Within HSE06 ΔSCF on r2SCAN+rVV10 geometries, a Hf atom (bonded to 4 O, and to 2 O of the surface) of intact adsorbed Hf(OtBu)4 on hydroxylated monoclinic HfO2(-111), with 2.3 terminal OH and 2.3 bridging OH per nm² (coverage 0.57 per nm²) (remark: its lab check passed, but had no case like this; less sure for a transition metal in a compound) is found to have an E_B(Hf 4f7/2) − E_B(substrate Hf 4f7/2) of 0.08 eV.